With transition-state theory on rev-vdW-DF2//r²SCAN+rVV10, we obtain for MoO2Cl2 adsorbed on a full inhibitor layer of butanethiol (bound by BuSH → C4H9S* + ½ H2; 5.7 per nm²), less one molecule per cell, on clean (0001) facet of Ru (lateral cell area: 1.57 nm²) (remark: not checked against measurements; it binds more strongly between the inhibitors; the adsorbed precursor is ionized, so this holds only at about one per cell; with estimated vibrations) an Arrhenius activation energy of molecular desorption at 400 °C of 0.67 eV, a log10[k_des,mol (s⁻¹)] at 250 °C of 9.9, a log10[k_des,mol (s⁻¹)] at 400 °C of 11.4 and a log10[k_des,mol (s⁻¹)] at 550 °C of 12.3.
With r²SCAN+rVV10, we obtain for 1,2,4-triazole adsorbed on bare Co(0001) (molecular adsorbate, areal density 1.19 nm⁻²) a net charge of the adsorbed species by Bader partitioning of 0.02 e, a Δφ upon adsorption of -0.69 eV and a magnitude of the net Hirshfeld spin moment on the adsorbate of 0.05 μB.
Calculations on thermal ALD of IrSi on Si-terminated IrSi(011) (axes b < a < c) from Ir(Me-amd)(CO)2, then SiH3CH3 (doses: 10 Pa for 2 s then 100 Pa for 10 s, with 5 s purges, Me-amd: N,N'-dimethylacetamidinate) with a mean-field microkinetic model on RPBE//rev-vdW-DF2 (worse than guessing on published processes) (remark: this model missed its lab check; growth from the precursor alone may be false; the precursor already loosens a ligand as it lands; the model has no sink for the precursor's carbon, so any that stays limits growth; no growth of IrSi, with solid C favoured; that may be false, as this functional puts deposition too far uphill) yield a net GPC (Ir, 100 °C) of 0.00 atoms/nm² and a net GPC (Si, 100 °C) of 0.00 atoms/nm².
Calculations on a Zn atom (bonded to 4 O; to 5 O without the defect; 2.81 Å from the defect) at interstitial H (charge -1; as H on metal; nearest metals In at 1.9 Å, In at 2.0 Å, Zn at 2.8 Å, In at 2.9 Å and Ga at 3.2 Å) in amorphous mixed oxide of indium, gallium and zinc in the atomic proportions 1:4:1 with LAK on r²SCAN geometries (remark: such values missed their lab check; a learned potential made the glass; usually not the lowest form at this charge) yield a zinc-67 quadrupolar coupling C_Q of 24.1 MHz.
Calculations on formation of the O⁺ fragment ion from gaseous MoOCl4⁺ by neutral loss of MoCl4 with ωB97M-V//ωB97X-D3(BJ) (remark: not checked against measurements) yield a D(0 K) of 7.93 eV.
Calculations on an O atom (of a hydroxyl; neighbours In at 2.19 Å (which has 5 O), In at 2.19 Å (6 O), In at 2.30 Å (5 O); H at 0.974 Å; 0.97 Å from the defect) at an O vacancy holding two H (charge +2; as one H on metal and a hydroxyl; the missing O was bonded to 2 In and 1 Zn; nearest metals In at 2.1 Å, Zn at 2.1 Å, In at 2.2 Å, Ga at 2.9 Å and Zn at 3.4 Å) in InGaZnO4 (amorphous, quench rate = 3 K/ps) with r²SCAN (remark: such values missed their lab check; a learned potential made the glass) yield a ¹⁷O C_Q of -5.72 MHz and a quadrupole asymmetry parameter η of 0.22.
Calculations on the reaction MoCl5 → MoCl4* + Cl* at a full inhibitor layer of hexanethiol (bound by HexSH + OH* → C6H13S* + H2O; 4.5 per nm²), less one molecule per cell, on a-Al2O3 with an OH site density of 7.2 sites/nm² (1.11 nm² slab cell, gas phase at 10 Pa) with transition-state theory on r²SCAN+rVV10 (remark: not checked against measurements; one patch of a glass that a learned potential made; the slab has a lower form; the top may be a constrained point on the way into the layer; with estimated vibrations) yield a log10 of the prefactor of the reaction from the adsorbed state in s⁻¹ at 400 °C of 10.3 and a log10 k_fwd (k_fwd in s⁻¹, adsorbed reactant) at 400 °C of 3.2.
Calculations on the reaction HfCp2Me2 → Hf(C5H5)2Me* + Me* (HfCp2Me2 = bis(cyclopentadienyl)dimethylhafnium) on amorphous WO3 with 4.1 OH/nm² (model of the native oxide on W) (1.46 nm² slab cell, gas phase at 10 Pa) with transition-state theory on rev-vdW-DF2//r²SCAN+rVV10 (remark: this method missed its lab check on sticking probabilities; one patch of a glass that a learned potential made; the product can fall back, so it assumes a further step that takes 1 s; with estimated vibrations) yield a log10(net TOF / s⁻¹) at 150 °C, without competing reactions of -0.4, a log10(net TOF / s⁻¹) at 250 °C, without competing reactions of -1.8, a log10(net TOF / s⁻¹) at 350 °C, without competing reactions of -3.9 and a log10(net TOF / s⁻¹) at 450 °C, without competing reactions of -5.4.